* BaNiSi [Pnma]: r2SCAN+rVV10, from the optical spectrum plasma energy of the free electrons 1.87 eV
* Nb4B7 [P-6m2]: r2SCAN, from the optical spectrum plasma energy of the free electrons 4.63 eV